Computed values

rhombohedral MgCN2 (space group R-3m) | DFT-PBEsol | theoretical energy gap: 3.64 eV